DFT results

We ran DFT-LDA on a Cs2VCl4Br2(100) slab (space group I4/mmm) (11.0 Å thick film) and found that its net magnetic moment μ is 0.1 μB/atom.